{"formula": "alpha′-NaO5V2", "xc": "DFT-r2SCAN", "largest local magnetic moment (spin contribution) [μB]": 0.581}
{"formula": "LiNbO4V", "sg": "No. 95", "xc": "DFT-r2SCAN", "remark": "not the ground state", "largest local magnetic moment (spin contribution) [μB]": 1.962}